PBEsol predicts that a neutral As vacancy (site 3 of 4) in Ga5AlN2As4 (P3m1) (48-atom cell) has a mean outward NN displacement Δr around the defect of -0.426 Å and a largest displacement of a host atom of 0.847 Å.
r²SCAN gives the neutral cobalt vacancy (V$_{Co}$) in Hf$_{3}$Co$_{2}$Zn$_{3}$ (P31m) (24-atom simulation cell) a mean outward NN displacement Δr around the defect of -0.012 Å and a largest displacement of a host atom of 0.095 Å.
r²SCAN predicts that the neutral boron vacancy (V$_{B}$) (site 3 of 4) in GaB$_{4}$P$_{4}$Sb (Imm2) (50-atom simulation cell) has a mean outward NN displacement Δr around the defect of 0.055 Å and a largest displacement of a host atom of 0.112 Å.
r²SCAN predicts that a neutral Se vacancy (next to 4 Ni) in Ni5GaSe8 (I-4m2) (28-atom cell) has a mean outward NN displacement Δr around the defect of 0.249 Å and a largest displacement of a host atom of 0.666 Å.
r2SCAN+D3(BJ) gives a neutral tellurium antisite on the tin site (Te$_{Sn}$) (site 3 of 3) in ZrSn$_{3}$S$_{7}$Te (P3m1) (36-atom simulation cell) a mean outward NN displacement Δr around the defect of 0.087 Å and a largest displacement of a host atom of 0.089 Å.
r²SCAN gives a neutral O vacancy in Ba2ZnO2Cl2 (C2/m) (28-atom cell) a mean outward NN displacement Δr around the defect of -0.214 Å and a largest displacement of a host atom of 0.214 Å.
r²SCAN predicts that the neutral aluminum vacancy (V$_{Al}$) in Ta$_{4}$Mn$_{5}$Al (P4/mmm) (40-atom simulation cell) (remark: doubtful: the reference from which the result counts may be unsound) has a mean outward NN displacement Δr around the defect of -0.052 Å and a largest displacement of a host atom of 0.134 Å.
r²SCAN predicts that the neutral magnesium vacancy (V$_{Mg}$) in Mg$_{2}$CrAl$_{3}$S$_{8}$ (R$\bar{3}$m) (28-atom simulation cell) has a mean outward NN displacement Δr around the defect of 0.040 Å and a largest displacement of a host atom of 0.083 Å.
r²SCAN predicts that a neutral As vacancy (site 2 of 3) in Zr2CuAs4 (P-4m2) (28-atom cell) has a mean outward NN displacement Δr around the defect of -0.047 Å and a largest displacement of a host atom of 0.131 Å.
HSE06 gives the neutral tin vacancy (V$_{Sn}$) in SnGa$_{2}$O$_{4}$ (Ama2) (42-atom simulation cell) a mean outward NN displacement Δr around the defect of 0.481 Å and a largest displacement of a host atom of 1.362 Å.
r2SCAN+rVV10 predicts that the neutral sulfur vacancy (V$_{S}$) (site 1 of 8) in Ti$_{2}$SnPtS$_{8}$ (P3m1) (36-atom simulation cell) has a mean outward NN displacement Δr around the defect of 0.343 Å and a largest displacement of a host atom of 0.361 Å.
r²SCAN predicts that the neutral hafnium vacancy (V$_{Hf}$) in HfTiNi$_{2}$Cu$_{2}$Ga$_{2}$ (P$\bar{4}$m2) (32-atom simulation cell) has a mean outward NN displacement Δr around the defect of -0.261 Å and a largest displacement of a host atom of 1.034 Å.
r²SCAN predicts that the neutral nickel vacancy (V$_{Ni}$) (site 3 of 5) in Co$_{3}$Ni$_{5}$ (Pmm2) (32-atom simulation cell) has a mean outward NN displacement Δr around the defect of -0.027 Å and a largest displacement of a host atom of 0.056 Å.
r²SCAN predicts that a neutral aluminum antisite on the iridium site (Al$_{Ir}$) in SrTaIr$_{2}$Al (I$\bar{4}$m2) (25-atom simulation cell) has a mean outward NN displacement Δr around the defect of 0.067 Å and a largest displacement of a host atom of 0.089 Å.
r²SCAN gives the neutral iron vacancy (V$_{Fe}$) (next to 6 Fe, 3 Nb and 3 Y) in YNb$_{3}$Fe$_{8}$ (P3m1) (36-atom simulation cell) a mean outward NN displacement Δr around the defect of 0.023 Å and a largest displacement of a host atom of 0.264 Å.
r²SCAN gives a neutral silver antisite on the sulfur site (Ag$_{S}$) in AgS$_{2}$ (Pa$\bar{3}$) (24-atom simulation cell) a mean outward NN displacement Δr around the defect of 0.123 Å and a largest displacement of a host atom of 0.207 Å.
r²SCAN predicts that a neutral Se-on-Zr antisite in WC-type ZrSe (P-6m2) (54-atom cell) has a mean outward NN displacement Δr around the defect of 0.166 Å and a largest displacement of a host atom of 0.477 Å.
r2SCAN+rVV10 predicts that a neutral Te vacancy (site 4 of 8) in Ge2BiSb3Te8 (Cm) (42-atom cell) has a mean outward NN displacement Δr around the defect of -0.094 Å and a largest displacement of a host atom of 0.271 Å.
r²SCAN predicts that a neutral aluminum antisite on the antimony site (Al$_{Sb}$) in Ga$_{3}$AlP$_{3}$Sb (Pmm2) (32-atom simulation cell) has a mean outward NN displacement Δr around the defect of -0.090 Å and a largest displacement of a host atom of 0.211 Å.
r²SCAN predicts that the neutral nitrogen vacancy (V$_{N}$) (site 4 of 7) in In$_{2}$Ga$_{6}$N$_{7}$As (P3m1) (48-atom simulation cell) has a mean outward NN displacement Δr around the defect of -0.063 Å and a largest displacement of a host atom of 0.359 Å.
r²SCAN predicts that the neutral ruthenium vacancy (V$_{Ru}$) in RuCo$_{2}$Al$_{3}$ (P4/mmm) (24-atom simulation cell) has a mean outward NN displacement Δr around the defect of -0.026 Å and a largest displacement of a host atom of 0.028 Å.
r²SCAN predicts that a neutral platinum antisite on the rhodium site (Pt$_{Rh}$) in Sc$_{2}$Rh$_{4}$Pt$_{2}$B (I4/mmm) (36-atom simulation cell) has a mean outward NN displacement Δr around the defect of 0.029 Å and a largest displacement of a host atom of 0.029 Å.
r²SCAN gives a neutral Nb-on-Sc antisite in ScNbPd6 (P4/mmm) (32-atom cell) a mean outward NN displacement Δr around the defect of -0.031 Å and a largest displacement of a host atom of 0.037 Å.
r²SCAN predicts that a neutral Zn-on-Au antisite (4-fold site) in La2RhAu3Zn4 (P-4m2) (30-atom cell) has a mean outward NN displacement Δr around the defect of -0.055 Å and a largest displacement of a host atom of 0.249 Å.
r²SCAN predicts that a neutral Nb vacancy in NbNi2 (I4/mmm) (27-atom cell) has a mean outward NN displacement Δr around the defect of -0.007 Å and a largest displacement of a host atom of 0.557 Å.
r²SCAN gives a neutral Au-on-Pd antisite in MgPd2Au5 (Pbam) (32-atom cell) a mean outward NN displacement Δr around the defect of 0.023 Å and a largest displacement of a host atom of 0.042 Å.
r²SCAN gives a neutral Ta vacancy in CaTaGe (P4/nmm) (24-atom cell) a mean outward NN displacement Δr around the defect of -0.018 Å and a largest displacement of a host atom of 0.071 Å.
r²SCAN gives a neutral palladium antisite on the scandium site (Pd$_{Sc}$) in Sc$_{2}$PtPd (Fm$\bar{3}$m) (32-atom simulation cell) a mean outward NN displacement Δr around the defect of 0.128 Å and a largest displacement of a host atom of 0.180 Å.
r²SCAN predicts that a neutral Al vacancy in Cu7Al (Fm-3m) (32-atom cell) has a mean outward NN displacement Δr around the defect of -0.038 Å and a largest displacement of a host atom of 0.038 Å.
r2SCAN+rVV10 predicts that the neutral tellurium vacancy (V$_{Te}$) (site 4 of 5) in Ge$_{2}$Sb$_{4}$S$_{3}$Te$_{5}$ (Cm) (42-atom simulation cell) has a mean outward NN displacement Δr around the defect of -0.345 Å and a largest displacement of a host atom of 0.494 Å.
r²SCAN gives the neutral yttrium vacancy (V$_{Y}$) (site 1 of 2) in Y$_{3}$Sc$_{2}$AlN$_{6}$ (C2/m) (36-atom simulation cell) a mean outward NN displacement Δr around the defect of 0.160 Å and a largest displacement of a host atom of 0.298 Å.
r²SCAN gives the neutral nickel vacancy (V$_{Ni}$) (next to 1 Hf, 12 Ni and 1 P) in HfNi$_{11}$P (C2/m) (26-atom simulation cell) a mean outward NN displacement Δr around the defect of -0.005 Å and a largest displacement of a host atom of 0.122 Å.